Simulation summary

La₂SnCl₂ [No. 166]
functional: LDA+SOC
remark: doubtful: it includes the strain energy of another functional's geometry
formation energy: -1.7 eV per atom

Sb3Te4 [P63/m]
functional: r2SCAN
formation energy: 0.1 eV per atom

MnPd₄Cu [No. 2]
functional: HSE06
remark: doubtful: it includes the strain energy of another functional's geometry
formation energy: -0.4 eV per atom

In₆AlSb₇ [No. 146]
functional: PBEsol
formation energy: -0.1 eV per atom